Calculated properties

compound, symmetry, system, theory, result, measured
CuInTe2, I-42d, -, optPBE-vdW, formation energy from the elements -0.26 eV/atom, formation enthalpy -107.1 kJ/mol
YCu2Si2, I4/mmm, "(100) surface, 3.9 Å slab", DFT (r2SCAN), γ_surf 1.70 J/m2, -
K4CuAgSb2, C2/m, -, DFT (r2SCAN), reciprocal of the direction-averaged inverse hole effective mass 1.425 mₑ; G_VRH 9.27 GPa; Young's modulus E in the Hill approximation 24.00 GPa; mixing enthalpy with respect to Cmcm K2AgSb and Cmcm K2CuSb 1.326 meV per atom; Poisson's ratio from the Hill-averaged bulk and shear moduli 0.294; longitudinal acoustic velocity (polycrystalline average) 2.991 km/s, -
Pt3SSe2Te3, Cm, "sheet, 1 layer", rVV10, formation energy from the elements -0.18 eV/atom, -
Hg2SnSiAs4, I-4, "(100) surface, 6.0 Å slab", DFT (r2SCAN), theoretical E_g 1.23 eV, -
α-Ga2O3, -, -, vdW-DF2, theoretical widest DOS gap near the Fermi level E_F 2.742 eV; theoretical E_LUMO − E_HOMO 2.742 eV, "band gap 5.1 eV (α, corundum)"
FeNb2O6, C2/m, "(010) surface, 3.7 Å slab", r2SCAN+rVV10, γ_surf 0.92 J/m2, -
LaCrSe3, Pnma, "(010) surface, 7.9 Å slab", hybrid DFT (HSE06), theoretical E_g 0.92 eV, -